First-principles data

According to DFT-r2SCAN, a (1 0 0)-oriented surface of Zr2Ni2Sn (#136) (10.5-Å-thick slab) has a N(E) within ~0.2 eV of EF of 0.696 states/eV per atom.
At the DFT-r2SCAN level, MnSnSe4 (#12) shows a N(E) within ~0.2 eV of EF of 0.146 states/eV per atom, an electron spin polarization in an energy window around EF of 35.75 % and a maximum spin magnetic moment on a single atom of 3.420 Bohr magnetons.
According to DFT-HSE06, the (010) surface of LaPd8In2 (P-1) (12.3 Å film) has a N(E) within ~0.2 eV of EF of 0.316 states/eV per atom.
At the GAM level, ScAgGa (#194) shows a N(E) within ~0.2 eV of EF of 0.783 states/eV per atom.
At the vdW-DF3-opt1 level, the (10-11) surface of Cu4Al (P-3m1) (9.0 Å film) shows a N(E) within ~0.2 eV of EF of 0.378 states/eV per atom.
At the DFT (LDA) level, a (1 1 0)-oriented surface of HfNb2Mo (#123) (6.8-Å-thick slab) shows a N(E) within ~0.2 eV of EF of 1.231 states/eV per atom.
At the TASK level, a (10-11)-oriented surface of Pt3Au2 (#166) (9.7-Å-thick slab) shows a N(E) within ~0.2 eV of EF of 0.981 states/eV per atom.
According to DFT (LDA), a (0 0 1)-oriented surface of Zr2CuSi4 (#63) (3.7-Å-thick slab) has a N(E) within ~0.2 eV of EF of 0.583 states/eV per atom.